First-principles data

Q: What does DFT (r2SCAN) give for trigonal CoNiPd in P3m1?
A: The magnetization M is 0.99 μ_B/atom.